Computed values

We ran r2SCAN on TaTiCN (R3m, rhombohedral) and found that its average DOS within approximately ±0.4 eV of the Fermi level is 0.323 states/eV per atom.